Simulation summary

According to r²SCAN+rVV10, a random alloy of Sc0.75Ti0.25Te (P63/mmc) has a volume per atom of 24.9 Å^3/atom.